First-principles data

According to ωB97X-D3(BJ), gaseous Br2⁻ (doublet, anion of: bromine) has a Hirshfeld charge on each Br atom of -0.50 e and a Hirshfeld spin population ρ_spin of each Br of 0.50.